DFT results

r²SCAN predicts that the Pt₃Ag₂Au₄(0001) surface (P-3m1) has an adsorption energy of O by r2SCAN of 2.80 eV, an adsorption energy of OH by r2SCAN of 1.35 eV and an adsorption energy of O less that of OH by r2SCAN of 1.45 eV.
r²SCAN gives ThScSi3Cl (Cmcm) a volume of 20.2 Å³ per atom.
band alignment in G0W0 (on r2SCAN's bands) predicts that the (0001) surface of LiTm2PS2 (P-3m1) (against: TiO2) (remark: 4f levels left out) has a barrier for holes from rutile TiO2 by G0W0 of -3.52 eV and a limiting barrier from rutile TiO2 by G0W0 of -3.52 eV.
r²SCAN predicts that Cu2SnBr5 (I4/m) has a density of 4.77 g/cm³, an energy above competing phases of 48 meV/atom, a cohesive energy of 2.75 eV/atom and a states at Fermi level of 0.53 per eV per atom.
r2SCAN+U+rVV10 gives the LiCuO₂(001) surface (I4₁/amd) an ionization energy of 6.60 eV.
r²SCAN gives Na₂Sr₄(O₂)₅ (P2₁/c) a hole self-trapping energy of 1.31 eV and a depth of the self-trapped hole's level of 2.83 eV.
r²SCAN gives the (001) surface of TiNi14Si (C2/m) an adsorption energy of H by r2SCAN of -0.74 eV, an adsorption energy of NH2 by r2SCAN of -1.03 eV and an adsorption energy of H less that of NH2 by r2SCAN of 0.28 eV.
HSE gives AuSc₁₈Ga₅O₃₆ (P-3) a density of 4.65 g/cm³.
r²SCAN gives KMn7Pt24 (Pm-3m) a magnetic moment of 1.00 μB per atom.
HSE predicts that Y₂ZnSe₄ (Pnma) has a calculated band gap of 2.75 eV.
r²SCAN predicts that K2Ir3Ge2As (Cmcm) has a formation energy of -0.41 eV per atom.
r²SCAN predicts that TiTa₃Co₈Ga₃Si (Pm-3m) has a formation energy of -0.43 eV per atom.
the study of a defect (r2SCAN, against HSE06's band edges) gives interstitial Cu in Y3GaO6 (Cmc21) a defect's formation energy in mid-gap, under the growth that favours it of 2.68 eV and a mid-gap cost of interstitial Cu from its element of 2.68 eV.
r²SCAN gives MgSi₂O₅ (Pbcn) a shear modulus of 70 GPa and a Young's modulus of 173 GPa.
r2SCAN+rVV10 gives a neutral Te vacancy in BaSr4Te5 (I4/mmm) a change of the net moment by a vacancy of 0.00 μB.
r²SCAN gives ordered Cs₀.₅K₀.₅LaMg₄Al₄N₈ (I4/m) (NM calculation) a density of 3.93 g/cm³ and a cohesive energy of 4.80 eV/atom.